First-principles data

## trigonal Mo1 S1 Se1 [P3m1]
PBE+D3(BJ) results
theoretical smallest direct gap: 0.826 eV

## PbTiO2Te [P4mm]
SevenNet-l3i5 (machine-learned potential) results
elastic constant C44: 11.79 GPa
Poisson's ratio (Hill average): 0.356
longitudinal speed of sound in a polycrystal: 3.749 km/s
transverse speed of sound in a polycrystal: 1.772 km/s
elastic Debye temperature: 218.4 K

## rhombohedral Ga1 In1 O6 Zn3 [R3m], +3% uniaxial strain parallel to [0001]
PET-MAD-S 1.6 (machine-learned potential) results
energy relative to the unstrained cell: 6.421 meV/atom
uniaxial stress, positive in tension: 5.878 GPa

## hexagonal Ge1 Ni3 Pd3 Si2 [P-6], (0001) biaxial strain, ε = -1%
GGA-PBEsol results
volume: 12.6 Å³ per atom

## tetragonal F4 Mn1 Pt1 [I4/mcm]
PBE+U results
lattice constant a: 5.427 Å
lattice constant c: 10.62 Å

## tetragonal Cs1 H1 I1 Na1 [P4mm]
GW (G0W0@PBE) results
theoretical smallest direct gap: 5.440 eV

## rhombohedral Al2 S1 Se1 [R3m]
PBE+D3(BJ) results
lowest optical phonon at the zone centre (negative if imaginary): 73.59 cm⁻¹

## monoclinic Hg3 K2 Pb2 S8 [C2]
r2SCAN+D3(BJ) results
mean electron effective mass: 0.51 electron masses

## hexagonal Ga2 I1 N1 [P-6m2]
rVV10 results
volume: 22.7 Å³ per atom

## diopside (CaMgSi2O6) [C2/c], (001) biaxial strain, ε = +2%
HSE06@PBE results
theoretical band gap: 7.02 eV

## Mo1 Te4 W1, free-standing 2D crystal
vdW-DF-cx results
mean electron effective mass: 0.42 electron masses

## trigonal S3 Se1 Zn4 [P3m1], (11-20) biaxial strain, ε = +0.5%
Stillinger-Weber (force field) results
energy relative to the unstrained cell: 0.384 meV/atom
mean in-plane stress, positive in tension: 0.570 GPa